HSE predicts that K₂VI₃F (Immm, No. 71) has a magnetic moment of 0.43 μB per atom.